Computed values

1. Rb<sub>3</sub>P<sub>2</sub>Br<sub>9</sub> (space group P-3m1, no. 164): r2SCAN with spin–orbit coupling valence-band spin splitting 0.00 meV, valence-band spin-splitting strength α<sub>v</sub> 0.00 eV Å, conduction-band spin splitting Δ<sub>c</sub> 0.00 meV, conduction-band spin-splitting coefficient α 0.00 eV Å
2. GaTlNa₂Br₄ (space group P2/m): r2SCAN with spin–orbit coupling valence-band spin splitting 0.00 meV, valence-band spin-splitting strength α<sub>v</sub> 0.00 eV Å, conduction-band spin splitting Δ<sub>c</sub> 0.00 meV, conduction-band spin-splitting coefficient α 0.00 eV Å
3. In<sub>2</sub>KCsI<sub>8</sub> (space group R-3, no. 148): r2SCAN with spin–orbit coupling valence-band spin splitting 0.00 meV, valence-band spin-splitting strength α<sub>v</sub> 0.00 eV Å, conduction-band spin splitting Δ<sub>c</sub> 0.00 meV, conduction-band spin-splitting coefficient α 0.00 eV Å
4. SF<sub>7</sub>B (space group Pnma, no. 62): r2SCAN with spin–orbit coupling valence-band spin splitting 0.00 meV, valence-band spin-splitting strength α<sub>v</sub> 0.00 eV Å, conduction-band spin splitting Δ<sub>c</sub> 0.00 meV, conduction-band spin-splitting coefficient α 0.00 eV Å
5. LaSeO<sub>3</sub>F (space group P2<sub>1</sub>/c, no. 14): r2SCAN with spin–orbit coupling valence-band spin splitting 0.00 meV, valence-band spin-splitting strength α<sub>v</sub> 0.00 eV Å, conduction-band spin splitting Δ<sub>c</sub> 0.00 meV, conduction-band spin-splitting coefficient α 0.00 eV Å
6. AgI<sub>2</sub> (space group P-1, no. 2): r2SCAN with spin–orbit coupling valence-band spin splitting 0.00 meV, valence-band spin-splitting strength α<sub>v</sub> 0.00 eV Å, conduction-band spin splitting Δ<sub>c</sub> 0.00 meV, conduction-band spin-splitting coefficient α 0.00 eV Å
7. NaPaTiO5 (space group C2/c): r2SCAN with spin–orbit coupling valence-band spin splitting 0.00 meV, valence-band spin-splitting strength α<sub>v</sub> 0.00 eV Å, conduction-band spin splitting Δ<sub>c</sub> 0.00 meV, conduction-band spin-splitting coefficient α 0.00 eV Å
8. GeS (space group P4<sub>2</sub>/mnm, no. 136): r2SCAN with spin–orbit coupling valence-band spin splitting 0.00 meV, valence-band spin-splitting strength α<sub>v</sub> 0.00 eV Å, conduction-band spin splitting Δ<sub>c</sub> 0.00 meV, conduction-band spin-splitting coefficient α 0.00 eV Å